| crystal | symmetry | case | functional | remark | result |
|---|---|---|---|---|---|
| RbLaS2 | R-3m | on the lattice of KLaS2 | PBEsol | - | average nearest-neighbour interatomic distance 2.956 Å; mean Rb-site bond distance (CN = 6) 3.250 Å |
| ScYN2 (scandium yttrium nitride) | R3m, rhombohedral | - | PBEsol | doubtful | reciprocal of the direction-averaged inverse hole effective mass 1.571 m_e |
| InB2N2P | P3m1, trigonal | - | PBE | - | effective mass of electrons 0.19 m_e |
| zinc-blende SiGe | F-43m, cubic | -2.4% biaxial strain in the (001) plane, other dimensions held | PET-OMat-S (machine-learned potential) | - | lowest Γ-point phonon frequency excluding acoustic modes (imaginary reported as negative) 417.1 cm^-1 |